Formula & Space group & Case & expt. & Method & Result \\
\hline
zinc-blende CdS(110) surface & - & 10.4 Å thick film & bulk CdS (β, zincblende, F-43m): band gap 2.5 eV & PBE0@PBE & theoretical E$_{gap}$ 3.22 eV \\
Cu$_{2}$Sb$_{2}$Sr & P4/nmm, tetragonal & Sb-site Cd (5-fold site), 12.5% Cd doping & - & DFT-r2SCAN & density of states within about 0.4 eV of the Fermi energy 0.272 states/eV per atom \\